Simulation summary

Compound & System & Functional & Remark & Result \\
\hline
amorphous SiO2 with 4.1 OH per nm² & tetrakis(dimethylamido)zirconium adsorbed, 1.45 nm² cell & transition-state theory on rev-vdW-DF2//r2SCAN+rVV10 & not checked against measurements; one patch of a glass that a learned potential made; the slab has a lower form & activation energy of non-dissociative desorption at 250 °C (Arrhenius) 1.18 eV; log10 k_des (k_des in s⁻¹) for desorption of the intact molecule at 150 °C 7.1; log10 k_des (k_des in s⁻¹) for desorption of the intact molecule at 250 °C 9.8; log10 k_des (k_des in s⁻¹) for desorption of the intact molecule at 350 °C 11.6; log10 k_des (k_des in s⁻¹) for desorption of the intact molecule at 450 °C 12.9 \\
a-Si3N4 with 4.3 NH2/nm² and 4.3 NH/nm² & SiH4 adsorbed, 1.16 nm² supercell & transition-state theory on optB88-vdW//r2SCAN+rVV10 & not checked against measurements; one patch of a glass that a learned potential made; the slab has a lower form & activation energy of non-dissociative desorption at 250 °C (Arrhenius) 0.32 eV; log10 k_des (k_des in s⁻¹) for desorption of the intact molecule at 150 °C 10.8; log10 k_des (k_des in s⁻¹) for desorption of the intact molecule at 250 °C 11.6; log10 k_des (k_des in s⁻¹) for desorption of the intact molecule at 350 °C 12.1; log10 k_des (k_des in s⁻¹) for desorption of the intact molecule at 450 °C 12.4 \\
Mo(110) (clean surface) & Mo(C6H6)2 adsorbed on a full inhibitor layer of aniline (bound by aniline → C6H6N* + ½ H2; 2.6 per nm²), less one molecule per cell,, 1.54 nm² supercell & transition-state theory on rev-vdW-DF2//r2SCAN+rVV10 & not checked against measurements; a structure isn't fully relaxed; with estimated vibrations & activation energy of non-dissociative desorption at 250 °C (Arrhenius) 1.49 eV; log10 k_des (k_des in s⁻¹) for desorption of the intact molecule at 150 °C -0.1; log10 k_des (k_des in s⁻¹) for desorption of the intact molecule at 250 °C 3.4; log10 k_des (k_des in s⁻¹) for desorption of the intact molecule at 350 °C 5.7 \\
Ru(0001) (clean surface) & dicarbonyl(cyclopentadienyl)cobalt adsorbed on a full inhibitor layer of acetylacetone (enol) (bound by Hacac → C5H7O2* + ½ H2; 2.5 per nm²), less one molecule per cell,, 1.57 nm² supercell & transition-state theory on rev-vdW-DF2//r2SCAN+rVV10 & not checked against measurements; with estimated vibrations & activation energy of non-dissociative desorption at 250 °C (Arrhenius) 0.57 eV; log10 k_des (k_des in s⁻¹) for desorption of the intact molecule at 150 °C 10.3; log10 k_des (k_des in s⁻¹) for desorption of the intact molecule at 250 °C 11.7; log10 k_des (k_des in s⁻¹) for desorption of the intact molecule at 350 °C 12.5 \\
wurtzite CoO(0001) with 5.7 bridging OH per nm² (a model of native cobalt oxide) & tetrakis(ethylmethylamido)hafnium adsorbed, 1.40 nm² supercell & transition-state theory on r2SCAN+rVV10 & not checked against measurements; includes a rearrangement of the surface & activation energy of non-dissociative desorption at 250 °C (Arrhenius) 2.37 eV; log10(ν_des / s⁻¹) for desorption of the intact molecule at 250 °C 23.9; log10 k_des (k_des in s⁻¹) for desorption of the intact molecule at 150 °C -4.3; log10 k_des (k_des in s⁻¹) for desorption of the intact molecule at 250 °C 1.1; log10 k_des (k_des in s⁻¹) for desorption of the intact molecule at 350 °C 4.8; log10 k_des (k_des in s⁻¹) for desorption of the intact molecule at 450 °C 7.4 \\
NiAl (110), bare & HfCl4 adsorbed on a full inhibitor layer of aniline (bound by aniline → C6H6N* + ½ H2; 4.3 per nm²), less one molecule per cell,, 0.92 nm² supercell & transition-state theory on optB88-vdW//r2SCAN+rVV10 & not checked against measurements; with estimated vibrations & activation energy of non-dissociative desorption at 250 °C (Arrhenius) 0.67 eV; log10 k_des (k_des in s⁻¹) for desorption of the intact molecule at 150 °C 8.4; log10 k_des (k_des in s⁻¹) for desorption of the intact molecule at 250 °C 9.9; log10 k_des (k_des in s⁻¹) for desorption of the intact molecule at 350 °C 10.9 \\
W(110) (clean surface) & (cyclopentadienyl)tris(dimethylamido)hafnium adsorbed on a full inhibitor layer of pyrrole (bound by pyrrole → C4H4N* + ½ H2; 4.7 per nm²), 1.48 nm² supercell & transition-state theory on rev-vdW-DF2//r2SCAN+rVV10 & not checked against measurements; with estimated vibrations & activation energy of non-dissociative desorption at 250 °C (Arrhenius) 0.82 eV; log10 k_des (k_des in s⁻¹) for desorption of the intact molecule at 150 °C 9.4; log10 k_des (k_des in s⁻¹) for desorption of the intact molecule at 250 °C 11.2; log10 k_des (k_des in s⁻¹) for desorption of the intact molecule at 350 °C 12.5 \\
amorphous HfO2 with 6.7 OH/nm² & tricarbonyl(1,3-cyclohexadiene)ruthenium adsorbed, 1.19 nm² supercell & transition-state theory on ωB97M-V//r2SCAN+rVV10 & not checked against measurements; one patch of a glass that a learned potential made & activation energy of non-dissociative desorption at 250 °C (Arrhenius) 1.02 eV; log10 k_des (k_des in s⁻¹) for desorption of the intact molecule at 150 °C 5.8; log10 k_des (k_des in s⁻¹) for desorption of the intact molecule at 250 °C 8.1; log10 k_des (k_des in s⁻¹) for desorption of the intact molecule at 350 °C 9.7; log10 k_des (k_des in s⁻¹) for desorption of the intact molecule at 450 °C 10.8 \\